First-principles data

According to harmonic transition-state theory on optB88-vdW//rev-vdW-DF2, CHNH2* → NH2* + CH* on Ru(0001) (remark: the same calculation in rev-vdW-DF2 missed its lab check on barriers) has a log10 of the forward rate coefficient in s⁻¹ at 200 °C of 5.2, a log10 of the forward rate coefficient in s⁻¹ at 300 °C of 6.7, a log10 of the forward rate coefficient in s⁻¹ at 400 °C of 7.8 and a base-10 logarithm of the per-site reverse rate constant in s⁻¹ at 300 °C and unit coverages of -0.8.